Compound & System & Functional & Remark & Mean energy of the third-lowest minority-spin Hf d level in the conduction band (above the valence band edge) [eV] & Bottom of the third-lowest minority-spin Hf d level in the conduction band (above the valence band edge) [eV] & Top of the third-lowest minority-spin Hf d level in the conduction band (above the valence band edge) [eV] & Filling of the third-lowest minority-spin Hf d level in the conduction band [%] & Share on Hf of the third-lowest minority-spin Hf d level in the conduction band [%] \\
\hline
F-43m GaAs with [Hf_Ga] = 1.4×10²¹ cm⁻³ (6.25% of Ga sites) & without spin-orbit coupling, periodic arrangement of neutral dopant atoms, undoped bulk r2SCAN cell dimensions & HSE06 on r²SCAN geometries & not checked against measurements & 4.54 & 4.52 & 4.55 & 0.0 & 42 \\